| formula | symmetry | case | functional | shortest In-Sb distance (among the unstrained crystal's neighbours, at the highest stress) [Å] | longest In-Sb distance (among the unstrained crystal's neighbours, at the highest stress) [Å] |
|---|---|---|---|---|---|
| cubic indium antimonide InSb | F-43m, #216 | in tension along [111], other stresses relaxed | DFT-r2SCAN | 2.87 | 3.28 |